## HfCp2Cl2 adsorbed on Si(100)-(2×1), with one Cl on each dimer atom, not dissociated, surface concentration 0.85E14 cm-2
r2SCAN+rVV10 results
minimum nonbonded Hf(ads)···Cl(surf) distance: 4.20 angstrom
largest adsorption-induced change in Hf-C bond length: 0.023 angstrom
largest adsorption-induced change in Hf-Cl bond length: 0.012 angstrom
largest adsorption-induced change in C-C bond length: -0.011 angstrom

## HfCp(NMe2)3 adsorbed on Ge(100)-(2×1), with one Cl on each dimer atom, not dissociated, surface concentration 0.78E14 cm-2
r2SCAN+rVV10 results
remark: the gap nearly closes, so it's sensitive to the cell and method; at best metastable, as a reacted form is lower in r2SCAN+rVV10
minimum nonbonded Hf(ads)···Cl(surf) distance: 4.12 angstrom
largest adsorption-induced change in Hf-C bond length: -0.021 angstrom